First-principles data

A neutral P_Sb center in Al3PAsSb (space group Cm, #8) (36-site supercell) was studied in PBEsol, where its average outward displacement of the defect's nearest neighbors equals -0.206 Å and its largest displacement of a host atom equals 0.224 Å. The (010) surface of GeSi3 (space group Pmn21) (7.8 Å film, hydrogen-capped) was studied in PBEsol, where its calculated bandgap equals 1.08 eV. A (100)-oriented surface of NiPtGeSi (space group Pmn2_1, #31) (3.5 Å thick layer) was studied in PW91, where its vacuum work function equals 4.85 eV. Within PBE, a (0001)-cut slab of aluminum (≈7 Å thick, Al → In substitution at the outermost Al sites) (remark: doubtful) is found to have a vacuum work function of 3.90 eV. Within PBE, PbSiGe2 (space group Cm, #8) is found to have an a-axis length of 14.02 Å, a cell parameter along the b axis of 4.198 Å, a c lattice constant of 7.443 Å, a density ρ of 5.846 g/cm³, an average nearest-neighbor distance of 2.516 Å and a conventional-cell β of 99.33 degrees. Within HSE06@PBE, the (100) surface of perovskite NaSbO3 (space group Pnma) (11.0 Å film) is found to have an IP of 7.56 eV. The (111) surface of fluorite CdF2 (space group Fm-3m) (15.6 Å film) was studied in HSE06@PBE, where its calculated bandgap equals 5.19 eV. Experimentally, bulk CdF2 (Fm-3m) has a band gap of 8.0 eV (approximate value). A (010)-oriented surface of ordered Hf0.5Ti0.5O2 (space group Pc, #7) (4.9 Å thick layer) was studied in r2SCAN, where its calculated smallest direct gap equals 3.877 eV. Within PBEsol, Al3PtNiRu (space group C2/m, #12) is found to have a mean atomic volume of 13.1 Å^3/atom. MgCdZn6O8 (space group Cm) was studied in PBE, where its hole effective mass (harmonic mean over directions) equals 0.496 m_0 and its energy relative to the composition-weighted average of CdZn3O4 and MgZn3O4 in their Cm forms equals 4.031 meV/atom. A (10-10)-cut slab of aluminum arsenide (film thickness ~14 Å) was studied in PBE+D3(BJ), where its IP equals 5.31 eV. An ultrathin sheet of ε-indium monoselenide (1-layer) was studied in LDA, where its IP equals 6.21 eV.